## Sc5W2O12 [C2/m]
PBE0 results
energy of formation: -3.1 eV per atom

## BaSi3O7 [Ama2]
r2SCAN results
hole self-trapping energy: 1.22 eV
depth of the self-trapped hole's level: 2.85 eV

## InO(OH) [Pmn21], (100) slab
HSE06, as a correction to r2SCAN+rVV10 results
ionisation energy by HSE06: 7.25 eV
electron affinity by HSE06: 3.53 eV

## Sc4Ru3Ga [Im-3m], (100) slab
r2SCAN results
surface energy: 1.8 J/m²

## PtTl [P6/mmm]
r2SCAN+rVV10 results
density: 15.42 g/cm³
energy above competing phases: 22 meV/atom
cohesive energy: 4.39 eV/atom
states at Fermi level: 0.26 per eV per atom

## Na4PbMgIn2Se2S6 [P2/m]
r2SCAN results
density: 4.30 g/cm³
energy above competing phases: 53 meV/atom
cohesive energy: 3.32 eV/atom

## PtTe5 [P2/m]
r2SCAN+rVV10 results
energy of formation: -0.2 eV per atom

## BaBeO2 [Cmce]
HSE06 results
computed least direct gap: 5.71 eV

## Sc5GeTa18S36 [P312]
r2SCAN+rVV10 results
mean surface energy of the equilibrium shape: 0.63 J/m²
share of the equilibrium shape on its main form of face: 74 %
flatness of the equilibrium shape: 5.31
elongation of the equilibrium shape: 1
sphericity of the equilibrium shape: 0.59
formation energy of a 5 nm particle: -1.340 eV per atom

## Bi7As9O23 [P1]
r2SCAN+rVV10 results
energy of formation: -1.3 eV per atom

## YCu3Au2 [R3m], (11-20) slab
r2SCAN results
surface energy: 1.5 J/m²

## Ba7Ca8Ni(O2)16 [P1]
r2SCAN results
energy of formation: -2.0 eV per atom

## Sr3B2N4 [Pm-3m], (110) slab
r2SCAN+rVV10 results
work function: 2.7 eV

## Al16Ti7MoO40 [Pmm2]
HSE06 results
energy of formation: -3.1 eV per atom

## Li2CaMgAl2N4 [P21]
HSE06 results
computed band gap: 4.4 eV

## Pr2Tm3Ru2 [C2/c], (110) slab
r2SCAN results
work function: 2.7 eV

## KNaLa2V2O8 [P4mm], (100) slab
r2SCAN results
surface energy: 1.0 J/m²

## In4Ga5P9 [I-4m2]
r2SCAN results
net moment: 0.0 μB per atom

## ordered W0.6Mo0.4O3 [P21/m]
r2SCAN+rVV10 results
bulk modulus: 71 GPa

## rorisite (CaClF) [P4/nmm]
r2SCAN results
net moment: 0.0 μB per atom

## In14Ga13As2P27 [R3]
r2SCANh results
computed band gap: 1.2 eV

## La8Ni3CoO16 [Pmma]
r2SCAN+U results
volume: 14 Å³ per atom

## Li2SrSiO4 [P3121]
an estimate of Ce³⁺'s light (r2SCAN+U ΔSCF and a learned potential's force constants) results
estimated Stokes shift of Ce³⁺: 0.26 eV
estimated width of each of Ce³⁺'s two emission bands at 300 K: 217 meV

## orthorhombic Bi2SiO5 [Cmc21]
r2SCAN results
density: 7.82 g/cm³
energy above competing phases: 11 meV/atom
cohesive energy: 4.91 eV/atom

## Hf3Pb2C2 [C2/m]
r2SCAN results
shear modulus: 54 GPa
Young's modulus: 133 GPa

## NbGaSi [Cmcm], (010) surface
r2SCAN results
work function: 4.3 eV

## Hf4PdAu [P4/mmm]
r2SCAN results
volume: 20 Å³ per atom

## Cd [P63/mmc]
r2SCAN+rVV10 results
density: 8.77 g/cm³
energy above competing phases: 8 meV/atom
cohesive energy: 1.32 eV/atom
states at Fermi level: 0.22 per eV per atom
measured: Cd (hcp, P63/mmc): density = 8.69 g/cm³ (293 K); Cd (γ): cohesive energy = 26.78 kcal/mol (enthalpy of formation of atomic gas at 0 K)

## Ta3In [Pm-3n]
r2SCAN results
energy of formation: 0.1 eV per atom

## HgMnGe2Te2O12 [P-3]
r2SCAN+U results
net moment: 0.0 μB per atom

## BaSrLaInO5 [Pnma], (210) slab
r2SCAN results
surface energy: 0.8 J/m²

## LiCaLu31O46 [P1], neutral Lu vacancy
r2SCAN results
change of the net moment by a vacancy: 1 μB